Simulation summary

| Formula | Symmetry | System | Theory | Remark | Result |
|---|---|---|---|---|---|
| In2TeS | R3m, no. 160 | freestanding sheet, 1 layer | HSE06+D3 | - | average nearest-neighbor distance ⟨dNN⟩ 2.685 Å; geometric thickness (center to center of the outermost atoms) 5.288 Å; unit-cell parameter a 4.103 Å |
| FePd3Au | C2/c | - | PBEsol | - | unit-cell parameter a 4.741 Å; unit-cell edge length b 13.70 Å; lattice parameter c 4.742 Å; D_calc 13.03 g/cm3; average nearest-neighbor distance ⟨dNN⟩ 2.707 Å; β angle of the conventional unit cell 108.8 deg |
| Au2Bi3 | P63/mmc, no. 194 | (0001) surface plane, 20.0 Å film | PBEsol | - | E_surf 0.58 J/m^2 |
| MgZn3STe3 | Pm, no. 6 | - | SOGGA | - | ΔHf -0.50 eV atom⁻¹ |
| HfTaSSe3 | Pm | - | rev-vdW-DF2 | - | ΔHf -1.14 eV atom⁻¹ |
| V3MnGa2C2 | P3m1 | Cr substituting for Mn, 1 in 4 | r²SCAN+rVV10 | doubtful | total magnetic moment per cell 11.69 μ_B |
| SrMg5Zn2 | Immm, no. 71 | neutral Zn monovacancy (V(Zn)), 24-atom cell, from the pure elements | PBEsol | - | formation energy 0.82 eV |
| V2RhC | P63/mmc, no. 194 | - | r²SCAN | - | electronic DOS in a window of about ±0.2 eV centered on the Fermi energy 0.737 states/eV per atom |
| CsAuH3 | I4/mmm, no. 139 | - | PET-MAD-S 1.6 (machine-learned potential) | without LO-TO splitting | ω_max(Γ) 2058 cm⁻¹ |
| Mg2CdZn3O6 | Pm, no. 6 | neutral interstitial Cd (Cd(i)), 24-atom cell, from the pure elements | HSE06 | doubtful: it includes the strain energy of another functional's geometry | formation energy 4.06 eV |
| Sn2MnTe4 | C2/m, no. 12 | (100) surface plane, 6.8 Å film | HSE06 | - | computed VBM–CBM gap 0.00 eV |
| BeZn2TeSe2 | Cm | - | r²SCAN | - | computed VBM–CBM gap 1.90 eV |